A (100) slab of In4BiTe3 [I4/mmm, #139] was studied in r2SCAN meta-GGA, where its non-dissociative H2O adsorption energy with the r2SCAN functional equals -0.37 eV.

A (11-21) slab of CoTiSi [P-62m, #189] was studied in r2SCAN meta-GGA, where its non-dissociative H2O adsorption energy with the r2SCAN functional equals -1.08 eV.

Within r2SCAN meta-GGA, a (111) slab of gamma′-trinickel aluminide is found to have a non-dissociative H2O adsorption energy with the r2SCAN functional of -0.32 eV.

A (111) slab of Ni7Si [Fm-3m, #225] was studied in r2SCAN meta-GGA, where its non-dissociative H2O adsorption energy with the r2SCAN functional equals -0.40 eV.